Calculations on a surface Al atom (bonded to 6 Ru and 4 Al, and to 2 C and Ru of the adsorbate; 0.1 Å below the adsorbate-free surface's top heavy atom) beside reacted tricarbonyl(2,3-dimethylbutadiene)ruthenium (split into C8H10O2Ru (on Al and Ru) and CO (on Ru)) on clean RuAl(110) (areal coverage of 1.00 per square nanometer) with r2SCAN+rVV10 (remark: other products may be lower) yield a shortest Al–Ru bond length of 2.47 Å, a max. Al-Ru bond distance of 2.69 Å, a d_min(Al–Al) of 2.88 Å, a longest Al–Al bond of 3.02 Å, a shortest Al–C bond length to the adsorbate of 2.28 Å and a longest Al–C bond length to the adsorbate of 2.34 Å.